Simulation summary

Ag<sub>2</sub>AsS<sub>2</sub> [Pc, no. 7] by DFT-r2SCAN => centre of gravity of the occupied S 3p states with respect to the top of the valence band -3.83 eV
Pd<sub>5</sub>V [Cmmm, no. 65] by DFT-r2SCAN => ⟨V<sub>Bader</sub>⟩(V) 9.9 Å^3, ⟨V<sub>Bader</sub>⟩(Pd) 15.6 Å^3
UBaPO2 [#63] by DFT-r2SCAN => E<sub>hull</sub> 0.0 meV atom⁻¹, atomization energy per atom 6.04 eV atom⁻¹, ρ 6.99 g/cm^3, energy of formation including the spin-orbit interaction -2.749 eV atom⁻¹
NiRbS<sub>4</sub>U [P2<sub>1</sub>/m, no. 11] by DFT-r2SCAN => plasma energy 0.46 eV, root mean square (RMS) electron velocity on the Fermi surface 0.98 ×10⁵ m/s, bulk resistivity × electron mean free path 264 ×10⁻¹⁶ Ω m², minimum plasma frequency 0.03 eV, maximum plasma energy ħω_p 0.59 eV, figure of merit ρλ along the optimal transport axis 138 ×10⁻¹⁶ Ω m²
Cl<sub>6</sub>CsSn<sub>2</sub>Tl [C2/c, no. 15] by r2SCAN+rVV10 => centre of gravity of the occupied Sn 5s states with respect to the top of the valence band -4.59 eV, electron occupation of the 5p subshell per tin atom 1.5, electron occupation of the 3p subshell per chlorine atom 5.5, centre of gravity of the occupied Cl 3p states with respect to the top of the valence band -2.41 eV
MoNi<sub>4</sub>Rh [F-43m, no. 216] by DFT-r2SCAN => local magnetic moment on Mo -0.04 μ_B, local magnetic moment on Ni 0.41 μ_B, local magnetic moment on Rh 0.24 μ_B
Al<sub>6</sub>Cu<sub>6</sub>Ti [Immm, no. 71] by DFT-r2SCAN => electric field gradient (EFG) V<sub>zz</sub> at titanium nuclei -1.61 ×10²¹ V/m², EFG asymmetry parameter η at the Ti site 0.06, Ti NQCC (absolute value) 9.59 MHz, highest Ti NQR frequency 2.06 MHz
NiRh2F12 [P-1] by r2SCAN+U+rVV10 => elastic constant C<sub>24</sub> 0.6 GPa, elastic constant C<sub>25</sub> -1.2 GPa, elastic constant C<sub>26</sub> -1.2 GPa, elastic constant C<sub>34</sub> 1.3 GPa, elastic constant C<sub>35</sub> -3.4 GPa, elastic constant C<sub>36</sub> 2.9 GPa